Computed values

Nb3WC4 in R-3m, (11-20) surface, slab thickness = 7.8 Å
functional: HSE12
density of states within about 0.2 eV of the Fermi energy: 0.308 states/eV per atom

V3Mo in Cmcm, (110) surface, 9.8 Å film
functional: r2SCAN meta-GGA
density of states within about 0.2 eV of the Fermi energy: 1.313 states/eV per atom

Sr2CaMg3, (110) slab, ~9 Å thick, indexed on the ordered crystal's axes
functional: DFT (PBEsol)
density of states within about 0.2 eV of the Fermi energy: 1.026 states/eV per atom

Nb5Ni in Cmmm
functional: r²SCAN+rVV10
density of states within about 0.2 eV of the Fermi energy: 0.946 states/eV per atom

LaRuIn4 in Pmma, (001) surface, slab thickness = 22.2 Å
functional: r²SCAN+SOC
density of states within about 0.2 eV of the Fermi energy: 0.482 states/eV per atom

Mn2FeSn in F-43m, (110) surface, slab thickness = 8.4 Å
functional: r2SCAN meta-GGA
density of states within about 0.2 eV of the Fermi energy: 0.592 states/eV per atom
electron spin polarization in an energy window around EF: -34.56 %
largest atomic spin magnetic moment: 4.127 Bohr magnetons

L12 MnPt3 in Pm-3m, (311) surface, slab thickness = 5.8 Å
functional: r2SCAN meta-GGA
density of states within about 0.2 eV of the Fermi energy: 0.759 states/eV per atom
electron spin polarization in an energy window around EF: -2.07 %
largest atomic spin magnetic moment: 4.219 Bohr magnetons

ScZr2In3 in Cmmm, (100) surface, 6.6 Å film
functional: HSE12+SOC
density of states within about 0.2 eV of the Fermi energy: 0.679 states/eV per atom

Ti4FeNi in P4/mmm, (101) surface, slab thickness = 11.3 Å
functional: DFT (PBEsol)
density of states within about 0.2 eV of the Fermi energy: 1.029 states/eV per atom

Mg2Ni3In in P63/mmc, (11-20) surface, 7.6 Å film
functional: r²SCAN+rVV10
density of states within about 0.2 eV of the Fermi energy: 0.624 states/eV per atom

Pt4Cu3 in I4/mmm, (100) surface, 5.4 Å film
functional: r2SCAN meta-GGA
density of states within about 0.2 eV of the Fermi energy: 0.967 states/eV per atom

Ta4CS5 in C2/m
functional: MS1
density of states within about 0.2 eV of the Fermi energy: 0.183 states/eV per atom

IrPd2Te6 in P-31m, (10-10) surface, slab thickness = 6.2 Å
functional: DFT (PBEsol)
density of states within about 0.2 eV of the Fermi energy: 0.719 states/eV per atom

BaSr2Zn in P4mm, (110) surface, 11.4 Å film
functional: r2SCAN meta-GGA
remark: doubtful
density of states within about 0.2 eV of the Fermi energy: 1.233 states/eV per atom

MnCu2Ga in Fm-3m, (110) surface, 8.3 Å film
functional: HSE06 hybrid DFT
density of states within about 0.2 eV of the Fermi energy: 0.299 states/eV per atom
largest atomic spin magnetic moment: 4.410 Bohr magnetons

Mg2RhSi in P63/mmc, (10-10) surface, slab thickness = 7.2 Å
functional: r²SCAN+SOC
density of states within about 0.2 eV of the Fermi energy: 0.476 states/eV per atom

ZrNb2N in P4/nmm
functional: MS0
density of states within about 0.2 eV of the Fermi energy: 0.675 states/eV per atom

VPd2 in Immm, (100) surface, 12.1 Å film
functional: HISS
density of states within about 0.2 eV of the Fermi energy: 0.510 states/eV per atom

Zr4GaSi in P4/mcc, (101) surface, 6.2 Å film
functional: DFT (PBEsol)
density of states within about 0.2 eV of the Fermi energy: 1.054 states/eV per atom

Pt2AgGa2 in P4/mbm
functional: r2SCAN meta-GGA
density of states within about 0.2 eV of the Fermi energy: 0.205 states/eV per atom

PdCo3SiGe3 in Cm, (010) surface, 7.1 Å film
functional: WC
density of states within about 0.2 eV of the Fermi energy: 0.701 states/eV per atom

Zr2ZnC in Cmcm
functional: BEEF-vdW
density of states within about 0.2 eV of the Fermi energy: 0.471 states/eV per atom

Fe3Ir in R-3m, (0001) surface, slab thickness = 3.4 Å
functional: DFT-LDA
density of states within about 0.2 eV of the Fermi energy: 1.372 states/eV per atom
electron spin polarization in an energy window around EF: -19.52 %
largest atomic spin magnetic moment: 2.843 Bohr magnetons

NiSi, (001) slab, approximately 8 Å thick
functional: DFT-LDA
density of states within about 0.2 eV of the Fermi energy: 0.450 states/eV per atom